Computed values

| formula | space group | case | theory | density [g/cm3] | nearest-neighbor distance averaged over all atoms [Å] | a-axis lattice constant [Å] | lattice constant b [Å] | cell parameter along the c axis [Å] | angle β between the conventional lattice vectors a and c [deg] |
|---|---|---|---|---|---|---|---|---|---|
| ordered NbSe<sub>0.75</sub>S<sub>1.25</sub> | #8 | Cm chemical order, 50% hetero-pairs | r2SCAN+D3(BJ) | 5.215 | 2.500 | 11.82 | 6.834 | 6.063 | 90.29 |